{"formula": "O3Sr2Zn (001)", "sg": "C2/c, No. 15", "case": "17.7 Å thick film", "xc": "PBEsol", "ionisation energy [eV]": 4.55}
{"formula": "AlSb (101)", "sg": "P42/mnm, No. 136", "case": "11.3 Å thick film", "lab value": "AlSb (phase not stated): ionisation energy 5.22 eV (photothreshold)", "xc": "PBEsol", "ionisation energy [eV]": 4.96}
{"formula": "LaSeTeTl (11-20)", "sg": "R3m, No. 160", "case": "8.9 Å thick film", "xc": "LDA", "ionisation energy [eV]": 4.81}
{"formula": "Pb4S2SeTe (10-10)", "sg": "R-3m, No. 166", "case": "3.7 Å thick film", "xc": "HSE06", "ionisation energy [eV]": 4.71}
{"formula": "Sb3AsSe6", "sg": "P21/m", "case": "sheet, 2 layers", "xc": "LDA", "ionisation energy [eV]": 5.04}
{"formula": "Sb2Te5", "sg": "C2/m, No. 12", "case": "freestanding sheet, 1-layer", "xc": "MS-PBEl", "ionisation energy [eV]": 5.19}
{"formula": "NaYTl2Cl6", "sg": "R-3", "case": "(11-20) surface, 11.3 Å film", "xc": "r²SCAN", "ionisation energy [eV]": 7.10}
{"formula": "TlCO2H (001)", "sg": "Pnna, No. 52", "case": "5.8 Å thick film", "xc": "r²SCAN", "ionisation energy [eV]": 6.63}
{"formula": "LiPSr (11-20)", "sg": "P63/mmc, No. 194", "case": "6.5 Å thick film", "xc": "PBEsol", "ionisation energy [eV]": 3.45}
{"formula": "BiLaPt (11-20)", "sg": "P63mc, No. 186", "case": "4.7 Å thick film", "xc": "HSE06", "ionisation energy [eV]": 4.11}
{"formula": "CdO6SnW (100)", "sg": "P42nm, No. 102", "case": "4.8 Å thick film", "xc": "GAM", "ionisation energy [eV]": 7.17}
{"formula": "S2Se3TeZr3", "sg": "Cm, No. 8", "case": "freestanding sheet, 1-layer", "xc": "r²SCAN", "ionisation energy [eV]": 5.42}
{"formula": "hexagonal H3LaO3 (0001)", "case": "7.6 Å thick film", "xc": "r²SCAN+D3(BJ)+SOC", "ionisation energy [eV]": 5.83}
{"formula": "In3Al2P3Sb2", "sg": "Cm", "case": "(010) surface, 6.3 Å film", "xc": "r²SCAN", "ionisation energy [eV]": 5.36}
{"formula": "AuGaTe3 (010)", "sg": "P-1, No. 2", "case": "6.4 Å thick film", "xc": "mBEEF", "ionisation energy [eV]": 4.76}
{"formula": "RbHgF2Br", "sg": "P21/m", "case": "(110) surface, 11.7 Å film", "xc": "HSE06", "ionisation energy [eV]": 7.63}
{"formula": "NaORb (100)", "sg": "P4/nmm, No. 129", "case": "8.1 Å thick film", "xc": "WC", "ionisation energy [eV]": 2.02}
{"formula": "AsSe2", "sg": "C2/m, No. 12", "case": "freestanding sheet, 5 monolayers", "xc": "HSE06+D3", "ionisation energy [eV]": 5.35}
{"formula": "Rb2HgGeSe4", "case": "(001) film, about 14 Å thick (on the ordered crystal's own axes), with Te for the outermost Se", "xc": "PBEsol", "remark": "doubtful: the cells may differ in a second way, such as a distortion that only some of them made, so their differences needn't come from the stated change", "ionisation energy [eV]": 4.51}
{"formula": "C2KRb (010)", "sg": "Pnma, No. 62", "case": "14.3 Å thick film", "xc": "rev-vdW-DF2", "ionisation energy [eV]": 3.73}
{"formula": "Br4I2Rb2Te (101)", "sg": "I4/m, No. 87", "case": "12.7 Å thick film", "xc": "r²SCAN+rVV10", "ionisation energy [eV]": 6.05}
{"formula": "InBiS", "case": "sheet", "xc": "r²SCAN", "ionisation energy [eV]": 5.00}
{"formula": "Sn5S6", "sg": "C2/m", "case": "(110) surface, 11.8 Å film", "xc": "PBEsol+D3(BJ)", "remark": "doubtful: the cells may differ in a second way, such as a distortion that only some of them made, so their differences needn't come from the stated change", "ionisation energy [eV]": 5.10}
{"formula": "Ag2O3S (001)", "sg": "P21/c, No. 14", "case": "4.7 Å thick film", "xc": "HSE12", "ionisation energy [eV]": 6.78}